CH3CCH adsorbed on N-terminated ε-TaN(10-11)
functional: r2SCAN+rVV10//rev-vdW-DF2
remark: the same calculation in rev-vdW-DF2 missed its lab check
surface binding energy of the adsorbate, Eb (negative if bound): -3.88 eV
E_form using CH4 gas and H2 gas as references: 1.43 eV

hydroxylated MgO(111), with 13.1 bridging OH per nm², band of the umbrella of CH3 bonded to Si (3 modes per cell) at the reacting site after the step O-H* + SiMe3(NMe2) → O-SiMe3* + HNMe2, 0.9 nm² cell
functional: rev-vdW-DF2
remark: such values missed their lab check in r2SCAN+rVV10; the product may have lower forms
intensity-weighted average harmonic wavenumber: 1220 cm⁻¹

the gas-phase reaction SiH3F → SiH2 + HF
functional: transition-state theory on r2SCAN-D4//PBE0-D3(BJ)
remark: not checked against measurements; the saddle lies below the separated products
base-10 logarithm of the high-pressure limiting rate constant (in s⁻¹) at 200 °C: -24.9
base-10 logarithm of the high-pressure limiting rate constant (in s⁻¹) at 300 °C: -18.1
base-10 logarithm of the high-pressure limiting rate constant (in s⁻¹) at 400 °C: -13.2

wurtzite AlN in No. 186, nitrogen vacancy next to a carbon atom occupying a nitrogen lattice site, net charge +3, electron spin 1/2, roughly Cs local symmetry
functional: PBEsol on HSE06 geometries
total spin population on the Al atoms: 0.11 electrons
total spin population on the C atoms: 0.55 electrons
total spin population on the N atoms: 0.34 electrons

the reaction Ru(CH2CHCH2)* → Ru(CH2CCH2)* + H* on Ru(0001)
functional: RPBE//rev-vdW-DF2
remark: this method puts whole depositions too far uphill
energy of reaction with all species adsorbed separately: 0.49 eV

Sc substituting for Al at the Σ5 (310)[001] symmetric tilt grain boundary in L12 Al3Sc, substituting on the most compressed Al site, one antisite atom per 1.06 nm²
functional: r²SCAN
remark: not checked against measurements
impurity segregation energy with respect to a substitutional lattice site in bulk Al3Sc (negative if bound): 0.26 eV

surface-hydroxylated (0001) α-Al2O3 (areal density of bridging OH = 15.3 nm⁻²), C atom (bonded to 3 H and C; one of 8 alike) of intact adsorbed Ti(OiPr)4, coverage = 0.73/nm2
functional: PBEsol ΔSCF on r2SCAN+rVV10 geometries
remark: its lab check passed, but had no case like this
C 1s BE (vs. E_vac of the adsorbate-free surface, one-point calibration to experiment): 289.40 eV

amorphous phase of In-Ga-Zn-O with 10:1:1 cation stoichiometry, In atom (bonded to 6 O; 2.54 Å from the defect) at interstitial H (charge +1; as a hydroxyl; nearest metals In at 2.5 Å, In at 2.6 Å, In at 2.6 Å, In at 2.9 Å and In at 3.1 Å)
functional: LAK on r2SCAN geometries
remark: such values missed their lab check, which had only other elements; a learned potential made the glass
¹¹⁵In C_Q: -159 MHz

bare W(110), reaction SiMe3(NHSiMe3) → C6H18NSi2* + H* (by C-H scission; SiMe3(NHSiMe3) = hexamethyldisilazane), 1.13 nm² cell, gas at 10 Pa
functional: transition-state theory on r2SCAN+rVV10
remark: this method missed its lab check on sticking probabilities; assumes that the H is carried off
log10(r_net / s⁻¹) per site at 150 °C, competing reactions neglected: 4.3
log10(r_net / s⁻¹) per site at 250 °C, competing reactions neglected: 4.2
log10(r_net / s⁻¹) per site at 350 °C, competing reactions neglected: 3.9
log10(r_net / s⁻¹) per site at 450 °C, competing reactions neglected: 3.2

C1 Ge3 Y5 in No. 193, after r2SCAN structural relaxation
functional: PBEsol + Boltzmann transport with a constant mean free path
remark: not checked against measurements
orbital magnetoresistance with the field perpendicular to the current (three-axis average, field × mean free path = 100 T nm): 3.3 %
orbital magnetoresistance with the field perpendicular to the current (three-axis average, field × mean free path = 1000 T nm): 61 %
three-axis-averaged longitudinal orbital magnetoresistance at Bλ = 100 T·nm: 1.6 %
three-axis-averaged longitudinal orbital magnetoresistance at Bλ = 1000 T·nm: 23 %

gas-phase ligand exchange Ru(acac)2(CO)2 + Si2H6 → RuH(acac)(CO)2 + CH3C(O)CHC(CH3)OSiH2SiH3, acac: acetylacetonate
functional: r2SCAN-D4//ωB97X-D3(BJ)
remark: not checked against measurements
ΔrH(298 K): 40.3 kJ/mol

a-HfO2 with an OH site density of 6.7 sites/nm², reaction O-H* + Hf(OtBu)4 → O-Hf(OtBu)3* + tBuOH (Hf(OtBu)4 = tetrakis(tert-butoxo)hafnium) at a full inhibitor layer of aniline (bound by aniline + OH* → C6H6N* + H2O; 4.2 per nm²), A = 1.19 nm², P = 10 Pa
functional: transition-state theory on ωB97M-V//r2SCAN+rVV10
remark: not checked against measurements; a surface atom is drawn up, over an unknown barrier; an unconfirmed saddle; crowded by its periodic images; one patch of a glass that a learned potential made; the separated products may be too high; with estimated vibrations
log10(r_net / s⁻¹) per site at 150 °C, competing reactions neglected: -21.9
log10(r_net / s⁻¹) per site at 250 °C, competing reactions neglected: -19.3
log10(r_net / s⁻¹) per site at 350 °C, competing reactions neglected: -17.5